Calculated properties

Q: What does constrained RPA (on PBEsol's bands without spin) give for CuCd(OH)4 in P21?
A: The on-site Coulomb repulsion U in the frontier d bands from constrained RPA is 2.9 eV, the correlation strength U/W of the frontier d bands from constrained RPA is 4.56 and the ion-to-ion electron-transfer cost over the orbitals' spread due to hopping is 5.43.